Computed values

a mean-field microkinetic model on RPBE//rev-vdW-DF2 (worse than guessing on published processes) predicts that thermal ALD of ScSi on Sc/Si-terminated ScSi(010) (axes c < a < b) from ScCp3, then SiH4 (doses: 10 Pa for 2 s then 100 Pa for 10 s, with 5 s purges) (remark: this model missed its lab check; the model has no silicide that is richer in Si; the precursor already loosens a ligand as it lands; the model has no sink for the precursor's carbon, so any that stays limits growth; no growth of ScSi; that may be false, as this functional puts deposition too far uphill) has a net growth per cycle of scandium at a deposition temperature of 100 °C of 0.00 atoms/nm². r2SCAN+rVV10 predicts that a pseudomorphic Pd film on the bare cubic TaN(100) surface (remark: this method missed its lab check on wetting; this method wrongly makes the bulk metal magnetic; depends on the slab's thickness, as the crystal is unstable; includes a change of the substrate itself; a soft, vacancy-free slab, unlike the real crystal) has a ΔE per atom for adding monolayer 1 from unstrained bulk metal (< 0 for wetting) of 0.14 eV and a ΔE_f (ML 2) per atom vs. unstrained bulk metal of -0.14 eV. r2SCAN gives ruthenium dioxide (RuO2) (P42/mnm) (rutile-type structure, uniaxial tension along [001], other stresses relaxed) (remark: past the first instability in r2SCAN) a transverse strain ε_[100] under an applied tensile strain of 25% of -4.6 %. HISS + transition-state theory with r2SCAN prefactors predicts that an O vacancy occupied by two H in amorphous Ga-Zn oxide with Ga:Zn = 2:1 (average over sites) (remark: a learned potential made the glass; not checked against measurements) has a log10 hopping rate [s⁻¹], easiest (lowest-E_a) H hop among metals, charge 0, 100 °C of 0.7 and a log10 hopping rate [s⁻¹], easiest (lowest-E_a) H hop among metals, charge 0, 250 °C of 4.2. ωB97M-V/SMD//B3LYP-D4 gives aqueous-phase Si–H hydrolysis by H2O in the Si(SiH3)3-H cluster model of Si (neat H₂O, direct path not via an adduct, 6 added explicit H₂O) (remark: this method missed its lab check) a ΔG‡ at 25 °C (maximum rise in G from the reactants or any prior minimum) of 141.6 kJ/mol and a log10 of the Eyring rate constant per bond (s⁻¹) in pure water at 25 °C of -12.0. PBEsol predicts that the band of the Si-N stretch of NH2 bonded to Si (mixed with the motion of the slab's own bonds; one mode per cell) at the reacting site after the step N-H* + SiMe3(NMe2) → N-SiMe3* + HNMe2 on β-Si3N4(10-10) with surface densities of 4.5 nm⁻² for NH2 and 4.5 nm⁻² for NH (1.3 nm² supercell) (remark: the product may have lower forms) has an average bond length for the stretching mode of 1.734 angstrom. HSE06 on r2SCAN geometries gives an O atom (bonded to 1 In and 3 Zn; 2.91 Å from the defect) at interstitial H (charge -1; as H on metal; nearest metals Zn at 1.7 Å, Zn at 1.7 Å, In at 3.2 Å, In at 3.2 Å and Zn at 3.5 Å) in amorphous In-Ga-Zn oxide (In:Ga:Zn = 2:1:2) (remark: such values missed their lab check; a learned potential made the glass; usually not the lowest form at this charge) a C_Q(¹⁷O) of -3.04 MHz. HISS gives an Al substitutional on Si complexed with a vacant O site in alpha-quartz silica (P3221) (total spin moment of 1 μB in the 0 charge state and 0 μB in the -1 charge state) (remark: one charge is never the lowest (negative U)) a ΔQ (0/-1) of 2.87 amu^½ Å and a ΔR_max between charge states 0 and -1 of 0.38 angstrom. optB88-vdW//rev-vdW-DF2 gives Rh(MeCp)(chd) adsorbed on Rh(211) precovered with 7.9 O per nm² (1.78 nm² cell, chd: 1,3-cyclohexadiene) (remark: the same calculation in rev-vdW-DF2 missed its lab check on clean surfaces; the layer rearranges into a higher form than its reference, and a lower one may exist; an adsorbate's ring lies on the surface, and has nearly left its metal) an adsorbate binding energy (negative = attractive) of -1.22 eV. PBEsol on HSE06 geometries predicts that Mg on Hf's site next to Y on Hf's site in HfZrO4 (Pc) (polar orthorhombic phase, Hf and Zr in alternate (001) planes, charge 0, spin 1/2, about C1 symmetry, nucleus: Hf with 8 O at 2.04 to 2.63 Å, 2.63 Å from the atom with the most spin) (remark: a lower, rearranged state exists; the isotropic part lacks core polarization) has a ¹⁷⁷Hf isotropic hyperfine parameter a_iso of -7.85 MHz and a dipolar ¹⁷⁷Hf hyperfine coupling constant T (A∥ = a_iso + 2T) of -0.23 MHz. LDA gives a WS2 multilayer of 6 layers in the AbA BcB CaC BcB CaC BcB stacking order (site letters run upward through the stack, cations lowercase and anions uppercase) (remark: not checked against measurements) a ⟨φ⟩_2 − ⟨φ⟩_1 (layer averages of the electrostatic potential at the atoms, numbered from the lowest layer) of -67.1 mV, a ⟨φ⟩_3 − ⟨φ⟩_2 (layer averages of the electrostatic potential at the atoms, numbered from the lowest layer) of -77.8 mV, a ⟨φ⟩_4 − ⟨φ⟩_3 (layer averages of the electrostatic potential at the atoms, numbered from the lowest layer) of 76.7 mV, a ⟨φ⟩_5 − ⟨φ⟩_4 (layer averages of the electrostatic potential at the atoms, numbered from the lowest layer) of -76.8 mV and a ⟨φ⟩_6 − ⟨φ⟩_5 (layer averages of the electrostatic potential at the atoms, numbered from the lowest layer) of 66.0 mV. r2SCAN+rVV10 gives the reaction GaCl3(g) → GaCl2* + Cl* (dissociative adsorption; GaCl2 goes to the As atom and Cl to the In atom) at a threefold atom at the trench's edge and the dimer atom that it bears (bare In and bare As) on InAs(001)-β2(2×4), clean (surface cell area 2.96 nm²) a transition-state interatomic distance of the Ga–As bond made in the reaction of 2.45 angstrom, a transition-state interatomic distance of the Cl–In bond made in the reaction of 2.41 angstrom, a d(Ga–Cl) at the TS (bond cleaved) of 3.39 angstrom and a lower bound on ν‡ (imaginary mode, absolute value) of 43 cm⁻¹. r2SCAN gives a P interstitial in ditantalum nitride (Ta2N) (P-31m) (most stable site, P replaces N and kicks it off its lattice site, P bonded to 6 Ta, displaced N off-lattice) (remark: rough, from a coarse k-mesh) a trace of the relaxation volume tensor of 15.3 Å3. B3LYP-D4/C-PCM gives the Si-Si bond-cleavage reaction of Si(OH)3-SiH2PH2 with HF2⁻ in aqueous medium (P-doped Si cluster model) (3 additional explicit water molecules, 1 M etchant, associative mechanism) (remark: this method missed its lab check) a ΔG at 25 °C from the lower to the upper of the two points defining the ωB97M-V barrier of 77.3 kJ/mol. HSE06 band edges on the r2SCAN+rVV10 line-up gives a shorted capacitor of polar (Pca21) HfO2 (001) between Mo(110) electrodes (8 cation planes thick, bcc Mo strained to fit the film, abrupt single-domain model, polarization counted from cubic fluorite, with 1/2 O added for each outermost cation at its top interface, polarized away from the top interface) (remark: this method missed its lab check) an n-type Schottky barrier with polarisation pointing away from the interface of 2.19 eV, a φ_Bn at the interface where P points from the film into the electrode of 2.81 eV, a Schottky barrier for holes Φ_Bp (P away from the contact) of 3.98 eV and a Φ_p (P pointing toward the interface) of 3.35 eV. harmonic transition-state theory on r2SCAN+rVV10//rev-vdW-DF2 gives the reaction Ni(CH2CHCH)* → Ni* + CH2CHCH* on Ni-terminated δ-Ni2Si(100) (axes b < a < c) precovered with 8.6 SiCl per nm² (1.05 nm² cell) (remark: the same calculation in rev-vdW-DF2 missed its lab check on clean surfaces' barriers; the layer rearranges into a higher form than its reference, and a lower one may exist; the layer has a lower arrangement that the search missed; the barrier may be far too high, as the path may not begin at the reactant's lowest pose; the saddle has no imaginary mode on a rigid slab) a log10 k_f(200 °C) in s⁻¹ of -9.1, a log10 k_f(300 °C) in s⁻¹ of -5.2 and a log10 k_f(400 °C) in s⁻¹ of -2.5.